First-principles data

| Crystal | Symmetry | System | Functional | Remark | Result |
|---|---|---|---|---|---|
| Σ3 (112) symmetric tilt grain boundary about the [1-10] axis in CsCl-type RuAl, with Mn substituting for Al | - | 1.15 solute atoms per nm² | r2SCAN | - | nearest-neighbour Mn–Ru spacing (minimum) 2.52 Å; nearest-neighbour Mn–Al spacing (minimum) 2.99 Å; net Bader charge of the Mn solute atom 0.68 e; segregation-induced normal expansion of the grain boundary, relative to the undecorated boundary 0.01 Å |
| hydroxylated monoclinic ZrO2(-111) facet bearing 4.5 bridging OH groups per square nanometer | - | reaction [C4H9O]* + Ru(tmm)(CO)3 → [C4H9O]Ru(tmm)(CO)2* + CO (Ru(tmm)(CO)3 = tricarbonyl(trimethylenemethane)ruthenium) at a full inhibitor layer of butanal (bound by butanal + H* → C4H9O*; 3.0 per nm²), less one molecule per cell,, 1.33 nm² cell | ωB97M-V//r2SCAN+rVV10 | not checked against measurements; the separated products may be too high | ΔE, separated reactants → separated products 0.87 eV |
| amorphous SiO2 film surface with an areal OH density of 4.1/nm² | - | reaction C6H4N3* + H* → benzotriazole at a full inhibitor layer of benzotriazole (bound by benzotriazole + OH* → C6H4N3* + H2O; 2.1 per nm²), 1.45 nm² cell | transition-state theory on optB88-vdW//r2SCAN+rVV10 | r2SCAN+rVV10 missed its lab check on layers' densities and losses; one patch of a glass that a learned potential made; the saddle covers only part of the step; the slab has a lower form | log10 of the site-normalised net rate (s⁻¹) at 150 °C, parallel reactions not considered -15.0; log10 of the site-normalised net rate (s⁻¹) at 250 °C, parallel reactions not considered -8.6; log10 of the site-normalised net rate (s⁻¹) at 350 °C, parallel reactions not considered -4.4; log10 of the site-normalised net rate (s⁻¹) at 450 °C, parallel reactions not considered -1.3 |
| Hf0.5Zr0.5O2 with the monoclinic P21/c structure, Y acceptors on 6.25% of the cation sublattice, O-site vacancies (1.56%) providing charge compensation | - | clamped to the polar phase's (001) plane at +3% biaxial strain, in its own lowest orientation, one quasi-random Hf15Zr15Y2O63 cell | r2SCAN+rVV10 | - | effective CN of Y 6.7; mean interatomic distance from Y to its bonded neighbors 2.275 Å; effective CN of Hf 6.5; mean interatomic distance from Hf to its bonded neighbors 2.128 Å; effective CN of Zr 6.5; mean interatomic distance from Zr to its bonded neighbors 2.142 Å |
| amorphous-phase InGaZnO4 | - | O atom (bonded to 1 In, 1 Ga and 2 Zn; 3.62 Å from the defect) at an O vacancy (charge +2; the missing O was bonded to 1 In, 1 Ga and 1 Zn; nearest metals Zn at 2.3 Å, In at 2.6 Å, Ga at 2.7 Å, Zn at 3.2 Å and In at 3.4 Å) | r2SCAN | not checked against measurements; a learned potential made the glass; without the cell's charged background, about 0.2 eV higher per unit of positive charge; with the core hole its sign may differ | initial-state O 1s binding energy relative to the average for oxygen in the defect-free film 0.11 eV; initial-state chemical shift of the O 1s XPS binding energy from the same atom's defect-free value 0.02 eV |
| isolated slab of 7 cation layers cleaved from bulk rutile SnO2 (P42/mnm) along the (001) plane | - | bare | HSE06 on r2SCAN+rVV10 geometries | not checked against measurements | surface energy (mean of both faces) 2.06 J m⁻²; energy relative to bulk rutile (P42/mnm) 829.2 meV per cation; absolute difference in E_vac between the top and bottom surfaces 0.01 eV |
| Ir (iridium) | Fm-3m, no. 225 | isolated 1.16 nm thick (100) slab, 6 atomic layers, with 6.7 H atoms/nm² adsorbed in an ordered layer on the top face | r2SCAN | - | adsorbate height h_H measured from the film's topmost atom 1.16 Å; minimum distance between adsorbed H and its nearest Ir neighbor 1.79 Å |
| amorphous-phase Ga2O3 | - | O atom (bonded to 3 Ga at 1.87 to 1.98 Å), defect-free, quenched sample 3 | r2SCAN | such values missed their lab check; a learned potential made the glass | ¹⁷O QCC (C_Q) 4.89 MHz; ηQ 0.55 |